## 6-cation-layer unsupported (101) slab of anatase TiO2 (space group I41/amd), 1 Al_Ti and 1 H_i in a bare 2×1 cell of 39 Å², dopants in the first subsurface cation layer
one-shot HSE06 on r²SCAN+rVV10 orbitals and geometries results
remark: not checked against measurements; the k-mesh can miss a band edge
ionisation energy at the face closer to the dopants: 8.26 eV
ionisation energy of the far face: 8.39 eV

## near-interface oxygen vacancy in a-La2O3/a-SiO2, site in the amorphous La2O3 film, 4.1 Å off interface 1, CN = 4 (La)
HSE06 hybrid DFT results
remark: one site in one model; this method missed its lab check
Fermi contact coupling of 139La at the atom carrying the most spin, charge state +1: 387.5 MHz

## GaAs(110) with Ga–OH and As–H termination, one ligand per top-layer atom, etch step *Ga + *AsH + HF(g) + NH3(g) → *Ga-F + *AsH-H + NH3(g) (HF splitting its H-F bond over Ga and AsH, with NH3 as the proton's relay), surface unit cell of 1.35 nm²
HSE06-D3(BJ)//r²SCAN+rVV10 results
remark: not checked against measurements; the surface is metastable, as it has a lower form
E(TS) − E(adsorbed state): 2.31 eV
transition-state energy relative to the separated reactants: 0.85 eV

## alpha-quartz SiO2 (space group P3221), Re on Si's site, charge +2, spin 1/2, about C2 symmetry, nucleus: Si with 4 O at 1.58 to 1.73 Å, 3.28 Å from the atom with the most spin, mean of 2 alike
r²SCAN on HSE06 geometries results
spin-up minus spin-down electron count in the atom's Voronoi cell: 0.003 electrons

## second transition state for breaking the Si-C bond between Si(CH3)(OH)2 and CH3 by OH⁻ ion in water, in a cluster model of a low-k organosilicate, 3 further explicit waters, etchant at 1 mol/L, associative path; at this point: Si-C breaks and H transfer
B3LYP-D4/C-PCM results
Si-C bond distance (bond to the leaving group): 2.693 Å
absolute value of the imaginary frequency: 350 cm⁻¹

## SiO2 on 4H-SiC(11-20), Si atom (bonded to 2 O at 1.65 to 1.66 Å, 1 C at 1.89 Å and 1 Si at 2.33 Å; 1.6 Å from the defect's centre; 0.7 Å into the amorphous SiO2 from the interface) at an O vacancy (charge 0; 2.0 Å into the amorphous SiO2 from the interface) in a stack
r²SCAN ΔSCF on HSE06 geometries results
remark: atoms' shifts narrowly missed their lab check; one small model of the interface; the frozen core made Si's shifts 12% too large in test molecules
ΔBE (Si 2p, same atom, with defect minus without): -0.82 eV

## 180° domain wall on (010) in polar orthorhombic (Pca21) ZrO2, in-register polar layers with reversed tetragonal pattern (locally Pbca), a strained 0%, b strained -1.5%
HSE06 on r²SCAN+rVV10 geometries results
remark: not checked against measurements
domain wall formation energy per unit area: -21.8 mJ/m²

## p(2×2) buckled-dimer reconstruction of clean Ge(100), band of the symmetric C-H stretch of CH3 bonded to N (5 modes per cell) at the reacting site after the step Hf(NMe2)4 → Hf(NMe2)3* + NMe2*, 1.3 nm² supercell
r²SCAN+rVV10 results
remark: the product may have lower forms
intensity-weighted harmonic frequency ΣI_iω_i/ΣI_i: 2951 cm⁻¹
anharmonic vibrational frequency in the Morse approximation: 2820 cm⁻¹
harmonic frequency ω of the deuterated analog (D for H): 2118 cm⁻¹

## interstitial Co in amorphous Sc2O3, charge state +1, EF at midgap, averaged over the lowest-energy site of each cell
PBEsol on r²SCAN geometries results
remark: not checked against measurements; a learned potential made the glass
solution energy referenced to bulk Co: 1.53 eV
formation energy with μ_Co set to the energy of an isolated Co atom: -4.29 eV

## reaction Ru(PhEt)(chd)* → Ru(cyclo[C(CHCH3)CHCHCHCHCH])(chd)* + H* on Ru(0001) precovered with 7.5 CO per nm², 1.59 nm² cell, PhEt: ethylbenzene, chd: 1,3-cyclohexadiene
r²SCAN+rVV10//rev-vdW-DF2 results
remark: the same calculation in rev-vdW-DF2 missed its lab check on clean surfaces' barriers; the barrier may be too high, as the path starts above the reactants' lowest state
reaction barrier measured from the adsorbed reactant: 0.58 eV
transition-state energy relative to that on the clean surface, both referenced to the gas phase: 0.34 eV

## o-HfO2 (Pca21) with 6.25 cation % Y filled layer by layer into adjacent cation planes stacked along [001] and compensating vacancies at 1.56% of the O positions, stress-free Hf30Y2O63 supercell, uniform polarization switching with interchange of the polar and nonpolar layers
r²SCAN+rVV10 results
mean anion–cation relative displacement: 0.538 Å
anion effective charge Z_eff averaged over its displacement: -1.95 e

## amorphous GaZnO_x (Ga/Zn = 1/1), O atom (bonded to 1 Ga and 2 Zn; 3.77 Å from the defect) at interstitial H (charge -1; as H on metal; nearest metals Zn at 1.6 Å, Zn at 2.0 Å, Zn at 3.2 Å, Ga at 3.2 Å and Zn at 3.5 Å)
r2SCAN meta-GGA results
remark: such values missed their lab check; a learned potential made the glass; usually not the lowest form at this charge
¹⁷O quadrupole coupling constant (C_Q): 4.26 MHz
electric-field-gradient (EFG) asymmetry η: 0.65